When orthorhombic LiAuGeO4 [Imma] is calculated with r2SCAN meta-GGA, the density is 6.90 g/cm³, the energy above competing phases is 105 meV/atom and the cohesive energy is 4.14 eV/atom.
When orthorhombic SnBrF [Cmce] is calculated with r2SCAN+rVV10, the density is 5.22 g/cm³, the energy above competing phases is 9 meV/atom and the cohesive energy is 3.59 eV/atom.
When cubic MnRhPdSb [F-43m] is calculated with r2SCAN meta-GGA, the density is 10.04 g/cm³, the energy above competing phases is 118 meV/atom, the cohesive energy is 4.24 eV/atom and the states at Fermi level is 0.54 per eV per atom.
We ran r2SCAN meta-GGA on cryolite (trisodium hexafluoroaluminate) and found that its density is 3.02 g/cm³, its energy above competing phases is -34 meV/atom and its cohesive energy is 4.61 eV/atom. In experiments on it, the density is 2.97 g/cm³ (cryolite, 298 K).
We ran r2SCAN meta-GGA on MgC2O4 [P21/c] and found that its density is 2.64 g/cm³, its energy above competing phases is 95 meV/atom and its cohesive energy is 5.82 eV/atom.
When orthorhombic Sr2Be2SbAs3 [Imm2] is calculated with GGA-PBE, the density is 5.01 g/cm³, the energy above competing phases is 16 meV/atom, the cohesive energy is 3.41 eV/atom and the states at Fermi level is 0.04 per eV per atom.
We ran r2SCAN+rVV10 on monoclinic Ca3Mg3N4 [Pm] and found that its density is 2.95 g/cm³ and its cohesive energy is 4.08 eV/atom.
When rhombohedral AgCuZnF6 [R-3] is calculated with r2SCAN meta-GGA, the density is 5.07 g/cm³, the energy above competing phases is 61 meV/atom and the cohesive energy is 3.36 eV/atom.
We ran r2SCAN+U on monoclinic Ca4FeO5 [Cm] and found that its density is 3.79 g/cm³ and its energy above competing phases is 32 meV/atom.
When monoclinic lithium ozonide [Cm] is calculated with r2SCAN meta-GGA, the density is 2.43 g/cm³, the energy above competing phases is 144 meV/atom and the cohesive energy is 3.16 eV/atom.
When rhombohedral Rb3Ru2Br9 [R3m] is calculated with r2SCAN meta-GGA, the density is 4.48 g/cm³, the energy above competing phases is 14 meV/atom and the cohesive energy is 3.04 eV/atom.
We ran r2SCAN+rVV10 on Th3Pt3Sb4 [R3m] and found that its density is 10.23 g/cm³, its energy above competing phases is 331 meV/atom and its cohesive energy is 5.80 eV/atom.
We ran r2SCAN meta-GGA on tetragonal TaPt2Cu [I4/mmm] and found that its density is 17.84 g/cm³, its energy above competing phases is 23 meV/atom, its cohesive energy is 6.42 eV/atom and its states at Fermi level is 0.32 per eV per atom.
When orthorhombic NiTa2Se5 [Cmcm] is calculated with r2SCAN+rVV10, the density is 7.65 g/cm³, the energy above competing phases is -25 meV/atom, the cohesive energy is 5.22 eV/atom and the states at Fermi level is 0.183 per eV per atom.
We ran r2SCAN+D4 on monoclinic Ti4Nb2C3Cl6 [C2/m] and found that its density is 4.32 g/cm³, its energy above competing phases is -6 meV/atom and its states at Fermi level is 0.31 per eV per atom.
When tetragonal Eu5Au11In4 [I4/m] is calculated with GGA-PBE, the density is 12.14 g/cm³, the cohesive energy is 3.24 eV/atom and the states at Fermi level is 0.75 per eV per atom.